{"formula": "Li4O5Se(001) slab", "sg": "C2/c, no. 15", "case": "11.6 Å film", "xc": "r2SCAN", "ionization potential [eV]": 5.71}
{"formula": "Ir3La2Si4Ti", "sg": "C222, no. 21", "case": "In-for-Si substitution (In_Si) (site 2 of 3), 1 in 12", "xc": "r2SCAN+SOC", "remark": "doubtful: it includes the strain energy of another functional's geometry", "substitution energy [eV]": 1.57}